DFT results

A niobium-for-hafnium substitution (site 3 of 4) in Hf4S2Se3Te3 (space group No. 156) (1-in-12 replacement) was studied in PBE (remark: doubtful), where its electronic density of states near the Fermi level (within about 0.4 eV) equals 0.219 states/eV per atom.
TiNbC2 (space group No. 166) was studied in PBE, where its electronic density of states near the Fermi level (within about 0.4 eV) equals 0.309 states/eV per atom.
Within PBEsol, Pd3Ni3GeSi2 (space group No. 174) is found to have an electronic density of states near the Fermi level (within about 0.4 eV) of 0.255 states/eV per atom.
Within LDA, a bismuth-for-tellurium substitution (site 1 of 3) in PtSeTe (space group No. 8) (1-in-9 replacement) is found to have an electronic density of states near the Fermi level (within about 0.4 eV) of 0.356 states/eV per atom.
A germanium-for-tin substitution (4-fold site) in BaSn5 (space group No. 191) (Ge doping level: 6.67%) was studied in PBE, where its electronic density of states near the Fermi level (within about 0.4 eV) equals 0.482 states/eV per atom.
Ta3CN2 (space group No. 38) was studied in r2SCAN (remark: doubtful: the average over energy may be far from the value at the Fermi level itself, and can even change the other way), where its electronic density of states near the Fermi level (within about 0.4 eV) equals 0.221 states/eV per atom.
A magnesium-for-lithium substitution in InLiO (space group No. 123) (ε_biaxial = -1.5%, strain plane (001) in the ordered-cell basis, Mg doping level 25%) was studied in optB88-vdW, where its electronic density of states near the Fermi level (within about 0.4 eV) equals 0.154 states/eV per atom.
PdCd3 (space group No. 221) was studied in vdW-DF-cx, where its electronic density of states near the Fermi level (within about 0.4 eV) equals 0.320 states/eV per atom.
Within vdW-DF-cx, neutral tellurium on the platinum site in PtTe2 (platinum ditelluride) (space group No. 164) (27-site supercell) is found to have an electronic density of states near the Fermi level (within about 0.4 eV) of 0.433 states/eV per atom.
Within r2SCAN, a neutral single vacancy (site 1 of 2) in Ag (elemental silver) (space group No. 12) (27-site supercell) is found to have an electronic density of states near the Fermi level (within about 0.4 eV) of 0.249 states/eV per atom.
Within r2SCAN, an arsenic-for-silicon substitution (site 1 of 8) in Ti7PtSi8 (space group No. 6) (1-in-16 replacement) is found to have an electronic density of states near the Fermi level (within about 0.4 eV) of 0.535 states/eV per atom.
Within TPSS, a gallium-for-carbon substitution (next to 4 C) in SiC (silicon carbide) (space group No. 25) (1-in-16 doping, with +2.4% equibiaxial strain parallel to (010)) is found to have an electronic density of states near the Fermi level (within about 0.4 eV) of 0.100 states/eV per atom.
Within PBE, an indium-for-cadmium substitution in MgCdTe2 (space group No. 123) (1-in-8 replacement) is found to have an electronic density of states near the Fermi level (within about 0.4 eV) of 0.167 states/eV per atom.
Ta2NbC3 (space group P-3m1) was studied in PBEsol, where its electronic density of states near the Fermi level (within about 0.4 eV) equals 0.320 states/eV per atom.
A neutral germanium monovacancy (site 2 of 5) in SnGe7 (space group No. 38) (32-site supercell) was studied in PBE, where its electronic density of states near the Fermi level (within about 0.4 eV) equals 0.208 states/eV per atom.
HfZrTiN3 (space group No. 156) was studied in r2SCAN, where its electronic density of states near the Fermi level (within about 0.4 eV) equals 0.328 states/eV per atom.
Within r2SCAN, Cl substituting for S (site 1 of 3) in a sheet of NbMoS3Se (16.7% Cl) (remark: doubtful: the average over energy may be far from the value at the Fermi level itself, and can even change the other way) is found to have an electronic density of states near the Fermi level (within about 0.4 eV) of 0.287 states/eV per atom.
Neutral titanium on the niobium site (next to 6 Si and 4 Ti) in TiNb2TaSi4 (space group No. 25) (32-site supercell) was studied in PBEsol, where its electronic density of states near the Fermi level (within about 0.4 eV) equals 0.530 states/eV per atom.
Within vdW-DF, Hf5Al2C3 (space group No. 166) is found to have an electronic density of states near the Fermi level (within about 0.4 eV) of 0.283 states/eV per atom.
A silver-for-indium substitution in hafnium indium carbide MAX phase (1-in-8 replacement) was studied in PBEsol, where its electronic density of states near the Fermi level (within about 0.4 eV) equals 0.358 states/eV per atom.
Within rSCAN, MoW2GeSi5 (space group No. 8) is found to have an electronic density of states near the Fermi level (within about 0.4 eV) of 0.115 states/eV per atom.
Within PBE, a neutral titanium monovacancy in TiAl3 (titanium trialuminide) (space group No. 12) (24-site supercell) is found to have an electronic density of states near the Fermi level (within about 0.4 eV) of 0.631 states/eV per atom.
Ti2SiGe (space group No. 10) (ε_biaxial = +1.5%, strain plane (001) in the ordered-cell basis) was studied in r2SCAN, where its electronic density of states near the Fermi level (within about 0.4 eV) equals 0.563 states/eV per atom.
A neutral copper monovacancy in NiAs-type SnCu (space group No. 194) (32-site supercell) was studied in LDA, where its electronic density of states near the Fermi level (within about 0.4 eV) equals 0.319 states/eV per atom.